Simulation summary

## intermetallic Ba3Au2Al2 (Immm, No. 71), (001)-oriented surface
r2SCAN meta-GGA results
surface energy: 0.34 J/m²

## francium protactinium oxide (FrPaO3) (Pm-3m, No. 221), (211)-oriented surface
r2SCAN+rVV10 results
surface energy: 1.03 J/m²

## LiBaNiGe (P21/m), (001) surface, no spin
DFT (PBE) results
surface energy: 0.36 J/m²

## calcium yttrium copper silicide (CaY2Cu3Si3) (P-6m2, No. 187), (0001)-oriented surface
r2SCAN meta-GGA results
surface energy: 1.17 J/m²

## KSb4O6I (P6/mmm, No. 191), (11-20)-oriented surface, same orientation, cut at a different position
r2SCAN+rVV10 results
surface energy: 1.10 J/m²

## BaMg2(SO4)3 (R-3c), (11-20) surface
r2SCAN meta-GGA results
surface energy: 0.57 J/m²

## ZnAl2Rh2O7 (R3m), (0001) surface
r2SCAN meta-GGA results
remark: may be polar
surface energy: 1.90 J/m²

## intermetallic LiTiPtAl (F-43m, No. 216), (100)-oriented surface
r2SCAN+rVV10 results
remark: may be polar
surface energy: 2.39 J/m²

## lead cadmium iodide (Pb2CdI6) (P-31m, No. 162), (2-1-12)-oriented surface
r2SCAN+rVV10 results
surface energy: 0.19 J/m²

## intermetallic YAgSn (P6_3mc, No. 186), (0001)-oriented surface
r2SCAN meta-GGA results
surface energy: 1.36 J/m²

## Th5GeS4 (I4/mmm, No. 139), (110)-oriented surface
DFT (PBE) results
surface energy: 0.77 J/m²

## intermetallic ThIr3 (R-3m, No. 166), (10-11)-oriented surface
DFT (PBE) results
surface energy: 1.96 J/m²

## Pd2Pt3Ga (C2/m), (001) surface
r2SCAN meta-GGA results
surface energy: 1.32 J/m²

## intermetallic BaPt (Fm-3m, No. 225), (100)-oriented surface
DFT (PBE) results
surface energy: 0.31 J/m²

## calcium dysprosium silicide (Ca2DySi3) (Pnma, No. 62), (610)-oriented surface
r2SCAN meta-GGA results
surface energy: 0.86 J/m²

## BaRu2P2 (I4/mmm), (001) surface, another cut
r2SCAN meta-GGA results
surface energy: 1.04 J/m²

## Tl2Ta2O7 (Fd-3m), (110) surface, another cut
r2SCAN meta-GGA results
surface energy: 1.15 J/m²

## CsLa4Sb2 (P4/mmm), (001) surface
DFT (PBE) results
surface energy: 0.14 J/m²

## copper zinc sulfide (CuZnS2) (P3m1, No. 156), (0001)-oriented surface
r2SCAN meta-GGA results
surface energy: 0.22 J/m²

## yttrium tungsten nitride (YWN3) (R3c, No. 161), (11-20)-oriented surface
r2SCAN meta-GGA results
surface energy: 1.48 J/m²

## B2 AgCd, (221)-oriented surface
r2SCAN meta-GGA results
surface energy: 0.93 J/m²

## dysprosium iridium silicide (DyIrSi3) (I4mm, No. 107), (110)-oriented surface
r2SCAN meta-GGA results
surface energy: 1.49 J/m²

## tantalum boride (Ta2B) (Cmcm, No. 63), (111)-oriented surface
r2SCAN meta-GGA results
surface energy: 3.11 J/m²

## InPS4 (I-4, No. 82), (112)-oriented surface
r2SCAN+rVV10 results
surface energy: 0.49 J/m²

## rhodium beryllium hydride (Rh2BeH2) (I4/mmm, No. 139), (001)-oriented surface
DFT (PBE) results
surface energy: 1.42 J/m²

## LiMgPO4 (Cmcm, No. 63), (011)-oriented surface
r2SCAN meta-GGA results
surface energy: 0.92 J/m²

## intermetallic Ti2Ta (I4/mmm, No. 139), (103)-oriented surface
DFT (PBE) results
surface energy: 1.70 J/m²

## thorium germanide (Th3Ge2) (P4/mbm, No. 127), (210)-oriented surface
r2SCAN meta-GGA results
surface energy: 1.42 J/m²

## intermetallic MgPdPt (Cmmm, No. 65), (201)-oriented surface
r2SCAN meta-GGA results
surface energy: 1.56 J/m²

## holmium palladium silicide (HoPd2Si2) (I4/mmm, No. 139), (112)-oriented surface
r2SCAN meta-GGA results
surface energy: 1.46 J/m²

## wolframite-type GaTaO4, (11-1)-oriented surface
r2SCAN meta-GGA results
surface energy: 1.04 J/m²

## IrPt5Sn2 (I4mm), (001) surface
r2SCAN meta-GGA results
surface energy: 1.32 J/m²